[MACE-MPA-0 (machine-learned potential)] SnGe3S4 [Pmmm]: E_f = -0.2 eV atom⁻¹
[r²SCAN] Nb3B2 [P4/mbm]: electronic DOS in a window of about ±0.2 eV centered on the Fermi energy = 0.268 states/eV per atom
[MS0] Hg3Zn2S5 [I-4m2], -0.5% uniaxial strain along [001]: theoretical band gap Eg = 0.6 eV
[r²SCAN] TiRh6Au2 [Immm]: atomic volume = 15 Å³ per atom
[rVV10] C4H6 [C2/m]: electron effective mass m* = 0.69 m₀
[r²SCAN] CdMg3S2Te2 [R3m]: atomic volume = 28 Å³ per atom
[HSE] ScHf2NbC4 [P2/m] (remark: doubtful: it includes the strain energy of another functional's geometry): E_f = -0.9 eV atom⁻¹
[GGA-PBEsol] Fe3PtO [Pm-3m], spin-parallel state: electronic DOS in a window of about ±0.2 eV centered on the Fermi energy = 0.856 states/eV per atom, spin polarisation in the vicinity of the Fermi level = -78.48 %, maximum local spin moment = 2.475 Bohr magnetons